Li11Mg6Al15As4Se8S20 (No. 111); r2SCAN; average volume per atom: 21.6 Å^3/atom
Ga2AlIrO6 (No. 11), (20-1) surface plane; r2SCAN; E_surf: 0.98 J m-2
Bi24O37 (No. 1); r2SCAN; average volume per atom: 17.1 Å^3/atom
NiGa2O4 (Imma); r2SCAN+U+rVV10; average volume per atom: 10.3 Å^3/atom
LiBeGa4As5 (No. 82); r2SCAN; bulk modulus K: 70 GPa
PtAu7 (No. 225); r2SCAN; formation energy: 0.00 eV per atom
Al3SbTe6 (No. 163); r2SCAN+rVV10; formation energy: -0.39 eV per atom
Ge2MoN4 (No. 74); r2SCAN; ρ_calc: 6.69 g/cm³; energy relative to competing phases: 288 meV per atom; cohesive energy (E_coh): 4.71 eV per atom; total density of states (TDOS) at EF: 0.32 per eV per atom